DFT results

a-HfO2 with F (reconstructed), recoil ejection of HfF from the surface, kick along the outward normal to the group HfF as a whole with ligands that it shared with its neighbours, which has 4 Hf-O, 2 Hf-F and 1 F-Hf bonds to the surface and whose Hf lies 3.49 Å below the highest atom, 1.19 nm² cell at 0 K, one trajectory after a recoil of 26.12 eV, the departing fragment being the kicked atoms with any ligands that hung on them, less any that have broken away / r2SCAN molecular dynamics (remark: a learned potential made the glass) / E_kin,n of the outgoing fragment at 231.98 fs 3.64 eV / E_kin,n of the outgoing fragment at 260.64 fs 2.43 eV / E_kin,n of the outgoing fragment at 292.29 fs 2.30 eV
mixed NH2/NH3-terminated AlN(0001), 3:1 NH2:NH3 over the top Al atoms, recoil ejection of Al(NH2) from the surface, kick along the outward normal to the group Al(NH2) as a whole, which has 3 Al-N bonds to the surface and whose Al lies 2.42 Å below the highest atom, 1.00 nm² cell at 0 K, one trajectory after a recoil of 13.92 eV, the departing fragment being the kicked atoms with any ligands that hung on them, less any that have broken away / r2SCAN molecular dynamics (remark: may be off, as the trajectory didn't conserve energy well) / E_kin,n of the outgoing fragment at 6.83 fs 12.35 eV / E_kin,n of the outgoing fragment at 13.69 fs 9.27 eV / E_kin,n of the outgoing fragment at 22.43 fs 5.78 eV / E_kin,n of the outgoing fragment at 34.38 fs 2.78 eV / E_kin,n of the outgoing fragment at 50.88 fs 1.51 eV / E_kin,n of the outgoing fragment at 73.38 fs 0.86 eV